First-principles data

4H-silicon carbide, complex formed by antisite Si on the C sublattice and antisite C on the Si sublattice, 4H polytype, charge +1, spin 1/2, on the hexagonal site of C and the quasi-cubic site of Si, about Cs symmetry, nucleus: Si with 3 C at 1.86 to 1.87 Å and 1 Si at 2.21 Å, 2.21 Å from the atom with the most spin by PBEsol on HSE06 geometries (remark: the isotropic part lacks core polarization) => ²⁹Si isotropic hyperfine coupling constant 7.19 MHz, anisotropic part b of the silicon-29 hyperfine interaction (where A∥ = a + 2b) 0.45 MHz
β-silicon nitride, Tc-on-Si substitution, charge 0, spin 1/2, about Cs symmetry, nucleus: Si with 4 N at 1.71 to 1.75 Å, 3.27 Å from the atom with the most spin, mean of 2 alike by PBEsol on HSE06 geometries (remark: the isotropic part lacks core polarization) => ²⁹Si isotropic hyperfine coupling constant -27.9 MHz, anisotropic part b of the silicon-29 hyperfine interaction (where A∥ = a + 2b) -1.78 MHz
hafnium silicate (HfSiO4) (I4_1/amd), Y-on-Hf substitution, charge 0, spin 1/2, about C1 symmetry, nucleus: Si with 4 O at 1.60 to 1.66 Å, 1.66 Å from the atom with the most spin by r2SCAN on HSE06 geometries (remark: the defect's images may have set the spin's place; the isotropic part lacks core polarization) => ²⁹Si isotropic hyperfine coupling constant 22.4 MHz, anisotropic part b of the silicon-29 hyperfine interaction (where A∥ = a + 2b) -0.60 MHz
alpha-quartz SiO2 (P3221), Hf on Si's site next to interstitial Cu, charge 0, spin 1/2, about C1 symmetry, nucleus: Si with 4 O at 1.59 to 1.62 Å, 4.72 Å from the atom with the most spin by hybrid DFT (HSE06) (remark: this charge is never the stable one; the isotropic part lacks core polarization) => ²⁹Si isotropic hyperfine coupling constant -7.20 MHz, anisotropic part b of the silicon-29 hyperfine interaction (where A∥ = a + 2b) -0.35 MHz